Calculations on Bi2ZnFeTe5 (space group P2/c) with r2SCAN+rVV10 yield a net magnetic moment of 0.0 μB per atom. With LDA+U, by the generalised Bloch theorem, we obtain for MnFe$_{3}$In$_{4}$O$_{12}$ (space group Pmma, no. 51) a gain of a spin spiral over the lowest collinear order, by the generalised Bloch theorem of 5.0 meV per magnetic atom and a period of the spin spiral, by the generalised Bloch theorem of 16 Å. With r2SCAN, we obtain for LaFeGa$_{5}$Ge (space group P4mm, no. 99) a formation energy of -0.3 eV per atom. With r2SCAN, we obtain for Mo$_{4}$Si (space group Cmmm, no. 65) a volume of 15 Å³ per atom. Calculations on Sr12Pb4Po3Te13 (space group R3m) (no spin) with r2SCAN+rVV10 yield a density of 5.83 g/cm³ and a cohesive energy of 3.94 eV/atom. Calculations on PrCd$_{3}$(110) (space group Fm$\bar{3}$m, no. 225) with PBEsol yield a surface energy of 0.9 J/m². Calculations on LiClO$_{4}$ (space group Pnma, no. 62) with diffusion Monte Carlo on cohesion (with LDA's fixed nodes, against r2SCAN) yield a correction by diffusion Monte Carlo to the cohesive energy of -0.16 eV per atom. Calculations on BaGa4C5 (space group Cmcm) with r2SCAN+rVV10 yield a density of 5.05 g/cm³, an energy above competing phases of 307 meV/atom, a cohesive energy of 5.25 eV/atom and a states at Fermi level of 0.23 per eV per atom. With r2SCAN+rVV10, we obtain for FeCrTe$_{5}$ (space group P2$_{1}$/c, no. 14) a density of 6.72 g/cm³, an energy above competing phases of 32 meV/atom, a cohesive energy of 3.20 eV/atom and a states at Fermi level of 0.09 per eV per atom. Calculations on WFeBi$_{2}$ (space group P3m1, no. 156) with r2SCAN+rVV10 yield a volume of 25 Å³ per atom. Calculations on B2 TiCo (space group Pm$\bar{3}$m, no. 221) with r2SCAN yield a volume of 13 Å³ per atom. Calculations on Rh$_{2}$Sn$_{6}$Ge (space group Pcca, no. 54) with r2SCAN yield a formation energy of -0.2 eV per atom. Calculations on Nb$_{9}$O$_{21}$(AsO$_{4}$) (space group I$\bar{4}$, no. 82) with r2SCAN+rVV10 yield a density of 4.63 g/cm³, an energy above competing phases of 2 meV/atom and a cohesive energy of 6.61 eV/atom. Calculations on Be$_{3}$Bi$_{2}$P$_{4}$ (space group C2/m, no. 12) with r2SCAN+rVV10 yield a formation energy of -0.2 eV per atom. With r2SCAN, we obtain for Nb$_{3}$V$_{2}$Te$_{4}$ (space group Cm, no. 8) a formation energy of -0.5 eV per atom. With G0W0@r2SCAN, we obtain for Cs$_{7}$Sc$_{4}$VS$_{12}$ (space group P3m1, no. 156) (start: r²SCAN) a least direct gap by G0W0 from r2SCAN of 3.11 eV and an excess of the least direct gap over the band gap by G0W0 from r2SCAN of 0.06 eV.